AgNbO$_{3}$ (R3c) by HSE → calculated band gap 3.48 eV; vs expt.: AgNbO3 (phase not stated): band gap = 2.9 eV